Simulation summary

Within rVV10, C28H10F8Te4 (P21/c) (remark: doubtful) is found to have a hole effective mass (harmonic mean over directions) of 2.288 m0. Within vdW-DF-C09, CCl3F3Si (C2/m) is found to have a hole effective mass (harmonic mean over directions) of 3.089 m0. CsBrF6 (R-3m) (-1.5% [0001] uniaxial strain) was studied in DFT-PBEsol (remark: doubtful), where its hole effective mass (harmonic mean over directions) equals 6.446 m0. C7H5NS5 (P-1) was studied in rVV10, where its hole effective mass (harmonic mean over directions) equals 1.692 m0. Within DFT (LDA), BiCdI (P21/m) is found to have a hole effective mass (harmonic mean over directions) of 0.342 m0, a G_Hill of 9.78 GPa, a Hill-averaged Young's modulus of 25.48 GPa and a ν (Hill average) of 0.302. AuCs3Ge4 (Pmmn) (-1.5% axial strain along [010] at fixed cross-section) was studied in DFT-PBEsol (remark: doubtful), where its hole effective mass (harmonic mean over directions) equals 0.406 m0. Within r2SCAN-L, Sn2RbCsO3 (R-3m) (sheared by +2.4% between the [1-100] and [0001] axes) is found to have a hole effective mass (harmonic mean over directions) of 0.279 m0, a strain energy per atom of 0.813 meV atom⁻¹ and a tangential stress of 0.367 GPa. Y2ZnHfO6 (C2/m) was studied in DFT-PBEsol, where its hole effective mass (harmonic mean over directions) equals 0.831 m0.